Ca3In2Si3O12 (space group Ia-3d) by r2SCAN => mean Bader charge (Ca) 1.63 e, mean Bader charge (In) 2.04 e, mean Bader charge (Si) 3.30 e, mean Bader charge (O) -1.57 e
Tl2PdPt3S6 (space group P-3m1) by r2SCAN => mean Bader charge (Tl) 0.64 e, mean Bader charge (Pd) 0.57 e, mean Bader charge (Pt) 0.20 e, mean Bader charge (S) -0.41 e